clean amorphous HfO₂ surface after O-to-S exchange at 0.8 sites per nm², 1.20 nm^2 surface supercell
functional: RPBE//r²SCAN+rVV10
remark: one patch of a glass that a learned potential made
shift of the vacuum level from the unmodified surface (against the potential deep in the slab): 0.07 eV